Calculations on ordered Sn0.5Si0.5O2 in #65 (+1.6% uniaxial strain along [100]) with CHGNet 0.3.0 (machine-learned potential) yield a strain energy of 2.673 meV per atom and a tension-positive uniaxial stress of 5.245 GPa. Calculations on Ga2Al3P2As3 in Imm2 (-2% biaxial strain in the (100) plane) with DFT (PBE) yield a unit cell dimension a of 4.040 Å, a b-axis lattice constant of 19.55 Å, a c-axis length of 5.530 Å, a theoretical density of 3.856 g cm⁻³, an average nearest-neighbor distance of 2.392 Å and a min. As–1NN distance of 2.439 Å.